DFT results

dicopper oxide (Pn-3m), Ag<sub>i</sub>
functional: HSE06
remark: this charge state isn't settled
nearest-neighbor Ag-Cu distance (charge state -1): 2.43 Å